the RPA on formation and cohesion (on r2SCAN's orbitals) gives NaCl-type SnSe (remark: from white Sn) a formation energy by the RPA of -0.449 eV per atom. As measured, SnSe (Pnma) has a formation enthalpy of -21.5 kcal/mol (298 K). the RPA on formation and cohesion (on r2SCAN's orbitals) predicts that Co3 Ga1 (space group P63/mmc) (remark: from ferromagnetic hcp Co) has a formation energy by the RPA of -0.034 eV per atom. the RPA on formation and cohesion (on r2SCAN's orbitals) gives TiVH4 (space group R-3m) (remark: from hcp Ti) a formation energy by the RPA of -0.29 eV per atom. the RPA on formation and cohesion (on r2SCAN's orbitals) predicts that CaSb2F8 (space group C2) has a formation energy by the RPA of -2.80 eV per atom and a cohesive energy by the RPA of 3.96 eV per atom.